{"compound": "initially bare amorphous HfO2, then modified (O replaced by 2 F: 7.5 per nm²)", "system": "recoil ejection of HfF from the surface, kick along the outward normal to the group HfF as a whole, which has 1 Hf-O and 5 Hf-F bonds to the surface and whose Hf lies 2.21 Å below the highest atom, 1.19 nm² cell at 0 K, one trajectory after a recoil of 15.19 eV", "method": "r2SCAN molecular dynamics", "remark": "may be off, as the trajectory didn't conserve energy well; a learned potential made the glass", "gain in potential energy (at 142.19 fs) [eV]": 8.30, "gain in potential energy (at 166.19 fs) [eV]": 8.29, "gain in potential energy (at 190.19 fs) [eV]": 7.96, "gain in potential energy (at 214.19 fs) [eV]": 8.87, "gain in potential energy (at 241.14 fs) [eV]": 8.68}
{"compound": "clean Si(100)-p(2×2) asymmetric-dimer surface after addition of 13.5 F/nm²", "system": "one impact of a neutral 5 eV H atom, incident along the normal, aimed at a point 0.1 Å from the highest Si atom, on a line that passes 1.30 Å from F 0.8 Å above the top and 1.50 Å from F 0.6 Å above the top, slab at 0 K, depths below the host's highest atom, negative above it", "method": "r2SCAN molecular dynamics", "remark": "one trajectory, not a mean", "gain in potential energy (at 12.7 fs) [eV]": -0.14, "gain in potential energy (at 14.8 fs) [eV]": 0.08, "gain in potential energy (at 16.9 fs) [eV]": 0.24, "gain in potential energy (at 19.1 fs) [eV]": 0.30, "gain in potential energy (at 21.2 fs) [eV]": 0.29, "gain in potential energy (at 23.4 fs) [eV]": 0.25}
{"compound": "rearranged form of amorphous Si3N4 with NH2 and NH", "system": "one impact of a neutral 50 eV Ar atom, incident at 55° from the normal, on a line that passes 1.34 Å from H 2.4 Å below the top and 1.36 Å from N 3.0 Å below the top, slab at 0 K, depths below the host's highest atom, negative above it", "method": "r2SCAN molecular dynamics", "remark": "one trajectory, not a mean; a learned potential made the glass", "gain in potential energy (at 0.8 fs) [eV]": -0.02, "gain in potential energy (at 5 fs) [eV]": 0.02, "gain in potential energy (at 9.2 fs) [eV]": 0.20, "gain in potential energy (at 13.4 fs) [eV]": 0.77, "gain in potential energy (at 17.6 fs) [eV]": 2.48, "gain in potential energy (at 22 fs) [eV]": 5.89}
{"compound": "Cl-covered Si0.5Ge0.5(100)(2×1) (two Cl per dimer, one on each atom)", "system": "one impact of a neutral 15 eV Ar atom, incident along the normal, aimed at a point 0.1 Å from the highest Si atom, on a line that passes 0.64 Å from Cl 1.9 Å above the top and 0.10 Å from Si at the top, slab at 0 K, depths below the host's highest atom, negative above it", "method": "r2SCAN molecular dynamics", "remark": "one trajectory, not a mean", "gain in potential energy (at 476.3 fs) [eV]": 6.81}
{"compound": "clean Ge(100)-p(2×2) with buckled dimers", "system": "one impact of a neutral 50 eV Ar atom, incident along the normal, aimed at a point 0.1 Å from the middle of the widest gap between the top atoms, on a line that passes 1.88 Å from Ge 1.6 Å below the top and 0.26 Å from Ge 3.0 Å below the top, slab at 0 K, depths below the host's highest atom, negative above it", "method": "r2SCAN molecular dynamics", "remark": "one trajectory, not a mean", "gain in potential energy (at 0.8 fs) [eV]": -0.03, "gain in potential energy (at 5 fs) [eV]": 0.00, "gain in potential energy (at 9.2 fs) [eV]": 0.19, "gain in potential energy (at 13.4 fs) [eV]": 0.95, "gain in potential energy (at 17.7 fs) [eV]": 3.44, "gain in potential energy (at 22.1 fs) [eV]": 9.88}